crystal	space group	system	functional	remark	result
MgCd₂S₃	Imm2, No. 44	-	strained cells' stresses (r2SCAN+rVV10)	-	P-wave modulus M as provided to AMSET 85 GPa
MgV2O4	I41/a	temperature: 300	r2SCAN+U	without scattering by spins	largest principal value of the r2SCAN+U BTE lattice thermal conductivity tensor at room temperature 33.25 W/m·K; average lattice thermal conductivity of the isotopically pure crystal at room temperature (BTE, r2SCAN+U) 33.44 W/m·K; a-axis lattice thermal conductivity κ_lat at room temperature (r2SCAN+U, phonon BTE) 33.25 W/m·K; lattice contribution to the thermal conductivity along b at room temperature (Peierls–Boltzmann equation, r2SCAN with a Hubbard U correction) 33.25 W/m·K; κph ∥ c (300 K, BTE, r2SCAN with Hubbard U) 33.20 W/m·K
Li₅MoBr₈	Cmmm, No. 65	-	r2SCAN+U	-	E_f -1.50 eV/atom
Al₂Ge₄O₁₀(O₂)	P1̄, No. 2	-	a fit to the RPA's screening (on r2SCAN's bands)	-	screening parameter μ 1.38 Å⁻¹
MgHf3N4	R-3m	-	DFT-r2SCAN	-	volume per atom 11.4 Å³ per atom
Tb₂CTe	R3̄m, No. 166	temperature: 300	Boltzmann equation in r2SCAN	-	r2SCAN Boltzmann-equation mean phonon linewidth relative to frequency at room temperature 2.50 %; proportion of κL due to wave-like phonon tunnelling at room temperature (Boltzmann equation, r2SCAN) 2.00 %
ZnFeGe₂O₆	C2/c, No. 15	-	r2SCAN+U	-	mean free path at which the normalized cumulative κph reaches 0.5 at room temperature in r²SCAN+U BTE calculations 34.7 nm; four-phonon contribution to the total scattering rate of heat-carrying phonons at room temperature (BTE, r2SCAN+U) 10.3 %
BaSi	Cmcm	gap: HSE06, wavelength: 260, period: 100, width: 30, height: 150	Meep, on r2SCAN	-	extinction ratio of the wire-grid polarizer at 260 nm 23.7 dB; wire grid polariser transmission at 260 nm 48 %
Zr₅Sb₃O	P6₃/mcm, No. 193	-	DFT-r2SCAN	-	calculated band-gap energy 0.00 eV
LaNb7O12	P21/c	-	Boltzmann equation in r2SCAN	-	r2SCAN Boltzmann-equation mean phonon linewidth relative to frequency at room temperature 1.48 %
Nb₈V(110) surface	I4/mmm, No. 139	-	DFT-r2SCAN	-	surface energy γ 2.24 J/m²
KPO3	P21/c	no spin	DFT-HSE06	-	calculated band-gap energy 6.87 eV
CaAl₂Sb₂O₇	R32, No. 155	-	DFT-HSE06	-	E_f -2.37 eV/atom
Y2ZnS	Cmcm	-	r2SCAN with the coupling to phonons	-	linear specific heat coefficient γel (r2SCAN, incl. any SOC correction) 8.30 mJ/(mol K²)
ZrNbSn	I4/mmm, No. 139	-	r2SCAN, for the best-conducting or the mean polarisation	above a zero of ε1 at 1.18 eV that is too damped to count	energy of the lowest-lying plasmon mode for the most conducting or the mean polarization 16.61 eV
Fe₃PaO₈	Cmmm, No. 65	-	r2SCAN+U, with HSE06's ε∞	-	static dielectric constant 25.4